Computed values

Within r²SCAN, LiAuAl2 in Fm-3m is found to have a bulk modulus K of 97 GPa.